First-principles data

## Sr2LaAg6, (10-10) film, about 14 Å thick ({11-20} on the underlying hexagonal axes), with Cd for the outermost Ag
DFT (PBEsol) results
mean distance to the closest neighbouring atom: 2.926 Å
thickness between the outermost atoms: 12.07 Å
substituent–host nearest-neighbor distance in the film: 2.800 Å

## zinc-blende MgSe [F-43m, no. 216], Sb replacing Mg (SbMg), 1 of 27 replaced
MS-B86bl results
remark: doubtful: it includes the strain energy of another functional's geometry
substitution energy: 4.57 eV

## francium sodium hydride FrNaH2 [P4/nmm, no. 129], (100) surface, film thickness 4.5 Å
HSE06 hybrid DFT results
VBM depth below vacuum: 4.39 eV

## Sc3Co2Zn3 [P-62m], neutral Zn vacancy, 24-atom cell, from the pure elements
r²SCAN+rVV10 results
formation enthalpy: 1.34 eV

## Hg6SSe5 [P1], P substituting for Se (site 5 of 5), 1 in 10
r²SCAN+SOC results
remark: doubtful: it includes the strain energy of another functional's geometry
substitution energy: 1.23 eV

## francium lutetium sulfide FrLuS2 [R-3m, no. 166], (11-20) surface, film thickness 7.9 Å
sX-LDA results
remark: doubtful: it includes the strain energy of another functional's geometry
E_surf: 0.61 J/m²

## D022 MoNi3 [I4/mmm], neutral Mo vacancy, 36-atom cell, Mo-rich
r2SCAN meta-GGA results
formation enthalpy: 1.54 eV

## SSbSc2 [R-3m, no. 166]
HSE06 hybrid DFT results
computed band gap: 0.00 eV

## hafnium platinum nickel silicide HfPt2NiSi4 [Pm, no. 6], neutral vacant Hf site (VHf), 32-atom supercell, referenced to the pure elements
HSE06 hybrid DFT results
remark: doubtful: it includes the strain energy of another functional's geometry
formation enthalpy: 2.32 eV

## AcBr2I [Cmcm, no. 63], (010) surface, film thickness 12.2 Å
TASK results
computed band gap: 4.64 eV

## tantalum cobalt nickel silicide TaCoNiSi3 [R3m, no. 160], (11-20) surface, film thickness 5.8 Å
DFT-LDA results
work function φ: 4.50 eV

## As3Ga2In2P [P-4m2, no. 115], neutral P-on-In antisite (PIn), 32-atom host supercell
r2SCAN meta-GGA results
average outward movement of the atoms coordinating the defect site: -0.087 Å
maximum host-atom displacement Δr_max: 0.091 Å

## barium gallium oxide BaGa4O7 [C2/c, no. 15]
GAM results
remark: doubtful: it includes the strain energy of another functional's geometry
enthalpy of formation: -1.94 eV/atom

## CdZn2STe2 [P3m1]
r2SCAN meta-GGA results
a-axis lattice constant: 4.276 Å
cell length c: 10.40 Å

## palladium nickel telluride Pd2NiTe6 [P-31m, no. 162]
r2SCAN meta-GGA results
remark: doubtful
electronic DOS in a window of about ±0.2 eV centered on the Fermi energy: 0.402 states/eV per atom

## Zn-Ga-Al compound Zn2Ga2Al3 [C2/m, no. 12], (100) surface, film thickness 11.4 Å
r²SCAN+SOC results
E_surf: 0.81 J/m²